First-principles data

| Crystal | System | Functional | Remark | Result |
|---|---|---|---|---|
| amorphous Ga₂O₃ | Ga atom (bonded to 6 O; to 5 O without the defect; 3.71 Å from the defect) at an O vacancy (charge 0; the missing O was bonded to 3 Ga; nearest metals Ga at 1.4 Å, Ga at 1.5 Å, Ga at 2.3 Å, Ga at 3.2 Å and Ga at 3.6 Å) | LAK on r2SCAN geometries | such values missed their lab check; a learned potential made the glass | ⁷¹Ga quadrupole coupling constant (C_Q) 17.7 MHz |
| aqueous binding of C₂H₂O₂S²⁻ to [Zn(H₂O)₆]²⁺ yielding [Zn(C₂H₂O₂S)(H₂O)₄] + 2 H₂O | ligand, in any protonation state: thioglycolate | r2SCAN-D4/SMD//B3LYP-D4 with no outer waters | the same calculation in ωB97M-V/SMD missed its lab check; the method's mean absolute error on like measurements is 8.8 log units | log10 of the complex formation constant at 25 °C 23.2 |
| Ti self-diffusion along the (10-12)[1-210] symmetric tilt grain boundary in hcp Ti | - | GGA-PBEsol | the same calculation in r2SCAN missed its lab check | Q along [12̄10] (formation + migration) 1.71 eV |
| InGaZnO₄ (amorphous, quench rate = 270 K/ps) | hydroxyl's O at interstitial H (charge -1; with two electrons trapped on metals) | r2SCAN ΔSCF | a learned potential made the glass; without the cell's charged background, about 0.2 eV higher per unit of positive charge; some sites may ionize in a larger cell; some sites aren't minima in HSE06; most sites include a lasting rearrangement of the glass; most sites are probably less stable than at charge +1 | average O 1s binding energy shift of 32 sites with respect to the O average in the defect-free film 1.16 eV; O 1s core-level binding energy shift relative to the O average in the defect-free film (minimum over 32 sites) 0.00 eV; O 1s core-level binding energy shift relative to the O average in the defect-free film (maximum over 32 sites) 2.09 eV; chemical shift of the O 1s binding energy with respect to its average in the defect-free film, averaged over the 3 O atoms bound to 2 Ga and 1 Zn 1.87 eV; mean shift in O 1s core-electron binding energy (ΔCEBE) across the 4 sites whose first coordination shell is 2 In, measured from the O average in the defect-free film 0.33 eV; chemical shift of the O 1s binding energy with respect to its average in the defect-free film, averaged over the 5 O atoms bound to 2 In and 1 Zn 0.95 eV |